Computed values

Within HSEsol, a complex of beryllium at the silicon position and phosphorus at the carbon position (BeSi–PC) in 4H-carborundum (most stable configuration of each charge state) (remark: not checked against measurements) is found to have a lowest principal value of the elastic dipole (positive if it expands the crystal) (charge -1, Fermi level at the valence band top) of 11.3 eV, a middle principal value of the elastic dipole (positive if it expands the crystal) (charge -1, Fermi level at the valence band top) of 12.2 eV and a highest principal value of the elastic dipole (positive if it expands the crystal) (charge -1, Fermi level at the valence band top) of 16.3 eV.
A complex of germanium at the aluminum position and zinc at the aluminum position (GeAl–ZnAl) in sapphire (aluminum(III) oxide) (most stable configuration of each charge state) was studied in DFT (r2SCAN) (remark: not checked against measurements), where its lowest principal value of the elastic dipole (positive if it expands the crystal) (charge 0) equals 8.4 eV, its middle principal value of the elastic dipole (positive if it expands the crystal) (charge 0) equals 10.8 eV and its highest principal value of the elastic dipole (positive if it expands the crystal) (charge 0) equals 10.8 eV.
A complex of nitrogen at the arsenic position and tin at the gallium position (NAs–SnGa) in gallium monoarsenide (GaAs) (most stable configuration of each charge state) was studied in hybrid DFT (HSE06) (remark: the pair may not be bound), where its lowest principal value of the elastic dipole (positive if it expands the crystal) (charge +1, Fermi level at the valence band top) equals -8.4 eV, its middle principal value of the elastic dipole (positive if it expands the crystal) (charge +1, Fermi level at the valence band top) equals -8.4 eV and its highest principal value of the elastic dipole (positive if it expands the crystal) (charge +1, Fermi level at the valence band top) equals -7.5 eV.
Within DD-r2SCAN, a complex of carbon at the oxygen position and strontium at the hafnium position (CO–SrHf) in monoclinic hafnium(IV) oxide (space group P2<sub>1</sub>/c, no. 14) (most stable configuration of each charge state) (remark: the pair may not be bound; the supercell may bias an open shell's anisotropy; not checked against measurements) is found to have a lowest principal value of the elastic dipole (positive if it expands the crystal) (charge -3, Fermi level at the valence band top) of 22.7 eV, a middle principal value of the elastic dipole (positive if it expands the crystal) (charge -3, Fermi level at the valence band top) of 29.7 eV and a highest principal value of the elastic dipole (positive if it expands the crystal) (charge -3, Fermi level at the valence band top) of 39.8 eV.